{"formula": "HfZrBSi", "sg": "P4/mmm", "case": "keeping the HfZrCSi lattice", "xc": "DFT-LDA", "electronic density of states near the Fermi level (within about 0.2 eV) [states/eV per atom]": 0.359, "average band velocity magnitude at EF [10⁵ m/s]": 7.098}
{"formula": "MoP", "sg": "P-6m2", "case": "external pressure of 6 GPa", "xc": "DFT (PBE)", "electronic density of states near the Fermi level (within about 0.2 eV) [states/eV per atom]": 0.388, "average band velocity magnitude at EF [10⁵ m/s]": 6.224}